SCAN predicts that the (110) surface of SnPb₃Se₄ (P4/mmm) (15.1 Å film) has an ionization potential of 4.3 eV.